DFT results

crystal, space group, system, functional, remark, result
"amorphous mixed oxide of indium, gallium and zinc in the atomic proportions 3:2:1", -, "O atom (bonded to 2 In, 1 Ga and 1 Zn at 1.91 to 2.18 Å), quenched structure 2, no defects", r²SCAN with semicore states, such values missed their lab check; a learned potential made the glass, nuclear quadrupole coupling constant C_Q of ¹⁷O -2.23 MHz
periodic (111) heterostructure of alternating SrTiO3 and CaZrO3 perovskite layers, -, "3 and 1 cation planes in turn, stress-free, space group R3, pseudocubic axes a ≤ b ≤ c, single domain at 0 K and fixed strain", DFT (PBEsol), "the same calculation in r2SCAN+rVV10 missed its lab check; the cell is polar, so this may be a frozen ferroelectric's response; omits the quantum motion that keeps real SrTiO3 non-polar", smallest eigenvalue of the static dielectric tensor 61.6; second-largest eigenvalue of the total (electronic + ionic) dielectric tensor 71.7; static relative permittivity ε_r (maximum principal value) 72.3
hydroxylated monoclinic ZrO2(-111) with 4.5 bridging OH nm⁻², -, "reaction O-H* + Ru(tmm)(CO)3 → O-Ru(CO)3(tmm·H)* (Ru(tmm)(CO)3 = tricarbonyl(trimethylenemethane)ruthenium) at a full inhibitor layer of butanal (bound by butanal + H* → C4H9O*; 3.0 per nm²), less one molecule per cell,, 1.33 nm² supercell", optB88-vdW//r²SCAN+rVV10, "not checked against measurements; from a constrained structure, not a true saddle; the true top may be higher", "ΔE‡ relative to the separated reactants -0.04 eV; activation energy from the adsorbed state 1.07 eV; ΔE_TS = E_TS(with inhibitor) − E_TS(without inhibitor), best site on each surface -0.17 eV"
TiSi, Pnma, "interstitial N (N(i)) diffusion, ∥ [010] (fastest axis), P_NH3 = P_H2 = 1 bar, dilute behavior assumed, formation of compound phases excluded", r²SCAN + harmonic transition-state theory, not checked against measurements, log₁₀ of the permeability Φ (atoms m⁻¹ s⁻¹) at 100 °C -5.7; log₁₀ of the permeability Φ (atoms m⁻¹ s⁻¹) at 400 °C 7.4; log₁₀ of the permeability Φ (atoms m⁻¹ s⁻¹) at 800 °C 13.6